Calculated properties

calcium metagermanate perovskite (No. 62)
functional: BEEF-vdW
formation energy: -2.2 eV/atom
expt.: CaGeO3 (triclinic, P-1): formation enthalpy = -1285.3 kJ/mol (298 K)

α-dicobalt silicate
functional: DFT-PBEsol
bulk modulus: 148 GPa
expt.: bulk modulus = 150.2 GPa (olivine)